Calculated properties

- Ru2CoNi4 (Imm2): PBEsol net spin moment 0.30 Bohr magnetons per atom
- RhCoRu2Ni2 (Cm), at 8 GPa: HSE06 (remark: doubtful: the cells may be in different spin or electronic states, so their differences needn't come from the stated change) net spin moment 1.13 Bohr magnetons per atom
- CuCoTi2 (I4/mmm): LDA net spin moment 0.00 Bohr magnetons per atom
- MgMn7S4Se4 (P3m1), on the lattice of MgZn7S4Se4: HSE06 net spin moment 2.19 Bohr magnetons per atom